TiNi6P in P4/mmm; MACE-MPA-0 (machine-learned potential); K_0 185 GPa
C12H14Cl2P2O8 in P-1; rVV10; K_0 15 GPa
TiCuFeAl in F-43m; DFT (PBEsol); K_0 175 GPa
YLuIn2Al4 in P4/mmm; r2SCAN meta-GGA; K_0 74 GPa